First-principles data

* Ba2AgGa3 (Fmmm), Sr-on-Ba substitution (next to 2 Ag and 10 Ga), sublattice concentration 1/8: r²SCAN density of states within about 0.4 eV of the Fermi energy 0.625 states/eV per atom
* BaSr2Hf3O9 (P4/mmm), Y-on-Hf substitution (site 1 of 2), sublattice concentration 1/6: PBEsol (remark: doubtful: the moment doesn't fit the electron count, so bands are partly filled on this k-mesh) total spin moment m_s of the cell 0.566 μB, maximum local spin moment 0.082 μB
* Yb4Os7Ge6 (Im-3m), neutral B interstitial, 34-atom host supercell, chemical potentials taken from the elemental phases: PBEsol formation enthalpy 0.95 eV
* CaCuP2, film with its surfaces parallel to the (100) planes, ~10 Å thick, indexed on the ordered crystal's axes, outermost Ca replaced by La: HSE06 computed band gap 0.00 eV